Computed values

wurtzite AlN, Ge–vacancy complex (Ge_Al–V_Al), charge -1, spin 1/2, about Cs symmetry, nucleus: Al with 4 N at 1.89 to 1.91 Å, 2.79 Å from the atom with the most spin; r2SCAN on HSE06 geometries (remark: the isotropic part lacks core polarization); isotropic ²⁷Al HFCC: 2.96 MHz; ²⁷Al dipolar hyperfine coupling b (A_∥ = a_iso + 2b): 0.32 MHz